First-principles data

With LAK on r2SCAN geometries, we obtain for Si3Ge (P-4m2 phase) in which phosphorus substitutes for 1.56% of the germanium (1.9×10²⁰ P atoms per cubic centimeter) (ordered alloy, periodic array of neutral dopants, at the undoped r2SCAN lattice, no spin-orbit coupling) (remark: not checked against measurements) a number of free electrons per dopant of 1.
With rev-vdW-DF2//r2SCAN+rVV10, we obtain for tricarbonyl(1,3-cyclohexadiene)ruthenium adsorbed on a full inhibitor layer of butanethiol (bound by BuSH → C4H9S* + ½ H2; 5.7 per nm²) on clean Ru(0001) (1.57 nm² cell) (remark: not checked against measurements) a molecular adsorption energy (negative if bound) of -0.39 eV.
Calculations on the reaction [C4H10O3P]* + Mo(CO)6 → [C4H10O3P]Mo(CO)5* + CO at a full inhibitor layer of butylphosphonic acid (bound by BuPO3H2 + OH* → PC4H10O3* + H2O; 3.4 per nm²) on a-SiO2 with a surface OH coverage of 4.1 per nm² (1.45 nm² cell) with r2SCAN+rVV10 (remark: an unconfirmed saddle; one patch of a glass that a learned potential made; the slab has a lower form) yield a reacting Mo-O distance at the transition state of 2.86 Å and a reacting Mo-C distance at the transition state of 3.05 Å.
With DFT-r2SCAN, we obtain for an O atom (neighbours Ga at 1.82 Å (which has 4 O), Zn at 2.04 Å (5 O), In at 2.10 Å (5 O)) in InGaZnO4 in the amorphous phase (defect-free, quenched sample 5) (remark: not checked against measurements; a learned potential made the glass) an initial-state O 1s binding-energy shift (relative to its element's mean in the defect-free film) of -0.18 eV.
Calculations on an O atom (bonded to 1 In, 1 Ga and 1 Zn; 3.41 Å from the defect) at interstitial H (charge -1; as a hydroxyl; nearest metals In at 2.7 Å, In at 2.8 Å, In at 2.8 Å, Ga at 2.9 Å and Zn at 3.3 Å) in amorphous In-Ga-Zn-O (In:Ga:Zn = 3:1:2) with DFT-r2SCAN (remark: not checked against measurements; a learned potential made the glass; it may ionize in a larger cell; metals trap two of the electrons, and in HSE06 such forms are almost never as stable as charge +1; without the cell's charged background, about 0.2 eV higher per unit of positive charge; with the core hole its sign may differ) yield an initial-state O 1s binding-energy shift (relative to its element's mean in the defect-free film) of -0.02 eV and an initial-state O 1s binding-energy shift (relative to the same atom without the defect) of 0.02 eV.
Calculations on Ge (germanium) (space group Fd-3m, cubic) (under a constant hydrostatic pressure of 8 GPa, in tension along [100], other stresses relaxed, stress and strain counted from the hydrostatic state) with DFT-r2SCAN yield a strain enthalpy (at 1% tensile strain) of 0.8 meV/atom, a strain enthalpy (at 2.5% tensile strain) of 4.8 meV/atom, a strain enthalpy (at 5% tensile strain) of 19.3 meV/atom, a strain enthalpy (at 7.5% tensile strain) of 43.5 meV/atom, a strain enthalpy (at 10% tensile strain) of 77.1 meV/atom and a strain enthalpy (at 12.5% tensile strain) of 119.4 meV/atom.
With rev-vdW-DF2, we obtain for free-standing monolayer GeS (puckered) (remark: such values missed their lab check) a valence band maximum relative to the vacuum level of -5.16 eV.
Calculations on the ligand redistribution GeH4(g) + Zn(C2H5)2(g) → GeH3CH2CH3(g) + ZnH(C2H5)(g) with PBE0-D3(BJ)//ωB97X-D3(BJ) (remark: not checked against measurements) yield an activation enthalpy at 298 K (from separated reactants, singlet path) of 138.6 kJ/mol.